DFT results

With r²SCAN with semicore states, we obtain for an O atom (bonded to 1 In, 1 Ga and 1 Zn at 1.83 to 2.07 Å) in low-density a-InGaZnO₄ model with ρ = 5.53 g·cm⁻³ (defect-free quenched configuration #8) (remark: such values missed their lab check; a learned potential made the glass) a quadrupole coupling C_Q of ¹⁷O of 5.12 MHz.